Computed values

Within r2SCAN+rVV10, C18H10F8 [P-1] is found to have an average Bader charge of C of 0.26 e, an average Bader charge of H of 0.08 e and an average Bader charge of F of -0.68 e.